## 4H-SiC (space group P63mc), Si on C's site next to a vacancy of C, 4H polytype, charge +1, spin 1/2, on the quasi-cubic site of C and the quasi-cubic site of C, about C1 symmetry, nucleus: Si with 3 C at 1.87 to 1.92 Å and 1 Si at 2.56 Å, 3.3 Å from the atom with the most spin
DFT-HSE06 results
remark: the isotropic part lacks core polarization
weakest principal silicon-29 hyperfine coupling: -28.1 MHz
²⁹Si hyperfine parameter A_2 (principal values ordered by magnitude): -28.8 MHz
largest-magnitude principal component of A(²⁹Si): -49.2 MHz

## diamond cubic Si (space group Fd-3m), Au on Si's site next to interstitial C, charge -2, spin 1/2, about Cs symmetry, nucleus: Si with 1 C at 1.86 Å, 3 Si at 2.30 to 2.49 Å and 1 Au at 2.42 Å, 1.86 Å from the atom with the most spin
DFT-HSE06 results
remark: the isotropic part lacks core polarization
weakest principal silicon-29 hyperfine coupling: 31.6 MHz
²⁹Si hyperfine parameter A_2 (principal values ordered by magnitude): 33.7 MHz
largest-magnitude principal component of A(²⁹Si): 33.9 MHz

## quartz (silica) (space group P3_221), substitutional Cr on the Si site (CrSi), charge 0, spin 1, about C2 symmetry, nucleus: Si with 4 O at 1.61 to 1.62 Å, 3.13 Å from the atom with the most spin, mean of 2 alike, the lower in isotropic coupling's size of 2 such
DFT-HSE06 results
remark: the isotropic part lacks core polarization
weakest principal silicon-29 hyperfine coupling: -3.20 MHz
²⁹Si hyperfine parameter A_2 (principal values ordered by magnitude): -3.83 MHz
largest-magnitude principal component of A(²⁹Si): -5.92 MHz

## β-silicon nitride (space group P6_3/m), substitutional Sb on the N site (SbN), charge -3, spin 1/2, on the N site with 3 Si at a mean 1.74 Å, about C1 symmetry, nucleus: Si with 3 N at 1.82 to 1.84 Å and 1 Si at 2.40 Å, 3.04 Å from the atom with the most spin
DFT-HSE06 results
remark: this charge is never the stable one; the isotropic part lacks core polarization
weakest principal silicon-29 hyperfine coupling: -23.3 MHz
²⁹Si hyperfine parameter A_2 (principal values ordered by magnitude): -25.9 MHz
largest-magnitude principal component of A(²⁹Si): -55.2 MHz

## sinoite (disilicon dinitride oxide), substitutional B on the Si site (BSi), charge +1, spin 1, about C1 symmetry, nucleus: Si with 1 O at 1.60 Å and 3 N at 1.70 to 1.82 Å, 1.82 Å from the atom with the most spin
DFT-HSE06 results
remark: the isotropic part lacks core polarization
weakest principal silicon-29 hyperfine coupling: 13.2 MHz
²⁹Si hyperfine parameter A_2 (principal values ordered by magnitude): 13.3 MHz
largest-magnitude principal component of A(²⁹Si): 13.9 MHz

## zircon-type hafnium silicate, oxygen divacancy (VO–VO), charge -1, spin 1/2, about C1 symmetry, nucleus: Si with 3 O at 1.68 to 1.70 Å, 2.75 Å from the atom with the most spin
DFT-HSE06 results
remark: this charge is never the stable one; the isotropic part lacks core polarization
weakest principal silicon-29 hyperfine coupling: -2.16 MHz
²⁹Si hyperfine parameter A_2 (principal values ordered by magnitude): 2.70 MHz
largest-magnitude principal component of A(²⁹Si): -18.6 MHz